Q: What does DFT (LDA) give for MgCdCu4O6 (space group Pmm2)?
A: The heat of formation is -1.3 eV/atom.

Task: estimate the DFT-PBEsol result for Nb2CoNi3Si4 (space group C222).
Answer: heat of formation -0.6 eV/atom

Q: What does optB88-vdW give for LaIrZn (space group P-6m2)?
A: The heat of formation is -0.6 eV/atom.

Q: What does DFT-r2SCAN give for Pt3Cd (space group Cmmm)?
A: The heat of formation is -0.2 eV/atom.

Q: What does MACE-MPA-0 (machine-learned potential) give for Zr2Tl (space group I4/mmm)?
A: The heat of formation is -0.1 eV/atom.

Task: estimate the DFT-r2SCAN result for ordered Sc0.5In0.5N (space group P4/nmm).
Answer: heat of formation -1.1 eV/atom

Task: estimate the PET-OMAD-S (machine-learned potential) result for Ru4Hf3Si (space group Im-3m).
Answer: heat of formation -0.8 eV/atom

Task: estimate the DFT-r2SCAN result for Mg3ZrSc2Pd6 (space group Immm).
Answer: heat of formation -0.8 eV/atom

Task: estimate the DFT-PBEsol result for MgCd3Te3S (space group Cm).
Answer: heat of formation -0.6 eV/atom

Q: What does DFT-HSE06 give for Hg2SiS4 (space group I-42m)?
A: The heat of formation is -0.5 eV/atom.

Task: estimate the DFT-HSE06 result for SrMgAu2Si2 (space group P-3m1).
Answer: heat of formation -0.5 eV/atom

Task: estimate the DFT-r2SCAN result for TaVMoRu (space group F-43m).
Answer: heat of formation -0.3 eV/atom

Q: What does OFR2 give for FeIr3 (space group I4/mmm) (remark: doubtful: it includes the strain energy of another functional's geometry)?
A: The heat of formation is 0.0 eV/atom.

Q: What does AM05 give for PbAg2SiS3Se (space group P1)?
A: The heat of formation is -0.4 eV/atom.

Q: What does DFT-PBEsol give for Ca3Ag2Al (space group Cmmm)?
A: The heat of formation is -0.3 eV/atom.

Task: estimate the PET-OMAD-S (machine-learned potential) result for TiVMo2N2 (space group Imm2).
Answer: heat of formation -0.8 eV/atom

Q: What does DFT-PBEsol give for Cd3PBrI2 (space group Pm)?
A: The heat of formation is -0.6 eV/atom.

Q: What does DFT (LDA) give for Y2H2TeSe3 (space group Pm) (remark: doubtful: it includes the strain energy of another functional's geometry)?
A: The heat of formation is -1.1 eV/atom.

Task: estimate the DFT (LDA) result for Mg2Zn2S3Te (space group Amm2).
Answer: heat of formation -1.0 eV/atom

Q: What does DFT (LDA) give for TiSiO4 (space group Cmmm)?
A: The heat of formation is -3.3 eV/atom.

Task: estimate the DFT-HSE06 result for Rh3Zn2Sb (space group P-3m1).
Answer: heat of formation -0.7 eV/atom

Task: estimate the DFT-HSE06 result for LaCo2B2 (space group Fddd) (remark: doubtful: it includes the strain energy of another functional's geometry).
Answer: heat of formation -0.2 eV/atom

Q: What does DFT-PBEsol give for InGa3Al2N6 (space group Cm)?
A: The heat of formation is -0.7 eV/atom.

Q: What does r²SCAN+SOC give for LaCuAu2 (space group I4/mmm)?
A: The heat of formation is -0.4 eV/atom.